Calculated properties

When a neutral N interstitial in Zr3Mo3N4 (R32) (40-atom cell, from the pure elements) is calculated with r²SCAN, the E_form is -1.0 eV.
When a neutral Sc monovacancy (VSc) in hexagonal ScSe (P6_3/mmc) (Sc-rich limit, 32-atom supercell) is calculated with optB88-vdW (remark: doubtful: it includes the strain energy of another functional's geometry), the E_form is 0.9 eV.
When a neutral Ge monovacancy (VGe) in monoclinic In2GeSiO7 (Cm) (supercell size: 44 atoms, reference: pure elements) is calculated with HSE, the E_form is 12.0 eV.
When a neutral La monovacancy (VLa) in tetragonal LaCo2BP (I4mm) (supercell size: 25 atoms, reference: pure elements) is calculated with optB86b-vdW (remark: doubtful: it includes the strain energy of another functional's geometry), the E_form is 3.8 eV.